Calculated properties

At the rVV10 level, C16H4Br4N4 in P-1, No. 2 (+3.6% isotropic strain within the (100) plane) shows a total energy per atom referenced to zero strain of 3.321 meV/atom and an average of the two in-plane principal stresses (tension taken as positive) of 0.876 GPa. According to PET-OMat-S (machine-learned potential), orthorhombic Bi2Se3 in Pnma (-0.75% uniaxial strain along [010]) has a total energy per atom referenced to zero strain of 0.236 meV/atom and a stress along the uniaxial loading direction (positive for tension) of -0.351 GPa. At the PET-OMat-S (machine-learned potential) level, CaPb2Te3 in Immm, No. 71 (-0.5% uniaxial strain parallel to [010]) shows a total energy per atom referenced to zero strain of 0.251 meV/atom and a stress along the uniaxial loading direction (positive for tension) of -0.474 GPa. According to r2SCAN+SOC, antiperovskite Ba3SnO in Pm-3m, No. 221 (+3% isotropic strain within the (001) plane) has a total energy per atom referenced to zero strain of 14.06 meV/atom and an average of the two in-plane principal stresses (tension taken as positive) of 2.171 GPa. At the PET-OMat-S (machine-learned potential) level, CoNi3Ge2 in P4mm, No. 99 ((001) biaxial strain, ε∥ = +2.4%, ε⊥ = 0) shows a total energy per atom referenced to zero strain of 14.86 meV/atom and an average of the two in-plane principal stresses (tension taken as positive) of 7.579 GPa. According to GGA-PBEsol, Ga6As3P2Sb in Cm, No. 8 (+3% strain along [001], no Poisson relaxation) has a total energy per atom referenced to zero strain of 7.861 meV/atom and a stress along the uniaxial loading direction (positive for tension) of 3.726 GPa. According to MACE-MPA-0 (machine-learned potential), Y4In2O in P21/m, No. 11 (-2% isotropic strain within the (001) plane) has a total energy per atom referenced to zero strain of 5.808 meV/atom and an average of the two in-plane principal stresses (tension taken as positive) of -1.791 GPa. According to PET-OMAD-S (machine-learned potential), rock-salt titanium(IV) carbide (+1% strain along [110], no Poisson relaxation) has a total energy per atom referenced to zero strain of 1.393 meV/atom and a stress along the uniaxial loading direction (positive for tension) of 4.512 GPa. According to GGA-PBEsol, ScHfTaO6 in P-31c (-2.25% biaxial strain in the (0001) plane, other dimensions held) has a total energy per atom referenced to zero strain of 21.40 meV/atom and an average of the two in-plane principal stresses (tension taken as positive) of -12.98 GPa. At the optB88-vdW level, TiPtS2Se2 in P-3m1 (-2.25% biaxial strain in the (11-20) plane, other dimensions held) shows a total energy per atom referenced to zero strain of 7.175 meV/atom and an average of the two in-plane principal stresses (tension taken as positive) of -2.563 GPa. At the GGA-PBEsol level, YMnFeGe2 in I-4m2 (-0.75% biaxial strain in the (001) plane) shows a total energy per atom referenced to zero strain of 1.162 meV/atom and an average of the two in-plane principal stresses (tension taken as positive) of -1.395 GPa. At the GGA-PBEsol level, Hg3Zn5S6Te2 in P3m1, No. 156 (+1% strain along [0001], no Poisson relaxation) shows a total energy per atom referenced to zero strain of 0.837 meV/atom and a stress along the uniaxial loading direction (positive for tension) of 1.133 GPa.